formula & space group & system & method & remark & result \\
\hline
cobalt germanide (Co5Ge3) & P63/mcm & (10-11) facet, 9.3 Å film & PBEsol & - & surface energy 1.9 J/m2 \\
Yb-Au compound Yb7Au3 & P63mc & point defect Zr_Yb (site 1 of 3), 1 in 28 & AM05 & - & density of states within about 0.4 eV of the Fermi level 0.685 states/eV per atom \\
(1 1 0)-oriented strontium carbonate surface & Ama2 & 5.4 Å film & HISS & doubtful: it includes the strain energy of another functional's geometry & surface energy 0.5 J/m2 \\
dicalcium germanate & Fddd & point defect B_Ge, 1 in 4 & PBEsol & - & net spin moment of the cell 1 μB; largest spin moment on one atom 0.179 μB \\
scandium platinum telluride (Sc6PtTe2) & P31m & point defect Sc_i^{0}, 27-atom cell & optB88-vdW & - & density of states within about 0.4 eV of the Fermi level 1.027 states/eV per atom \\
MgCd5STe5 & P3m1 & point defect Cl_S, 1 in 4 & PBEsol & doubtful: the moment doesn't fit the electron count, so bands are partly filled on this k-mesh & net spin moment of the cell 0.555 μB; largest spin moment on one atom 0.042 μB \\
Ta-Pd compound Ta5Pd & P4/mmm & (1 1 0) facet, 4.6 Å film & PBEsol & - & surface energy 2.6 J/m2 \\
Cs3PoSe & P-6 & point defect Vac_Po^{0} (site 2 of 2), 30-atom cell, from the pure elements & vdW-DF-cx & doubtful: it includes the strain energy of another functional's geometry & formation energy 2.4 eV \\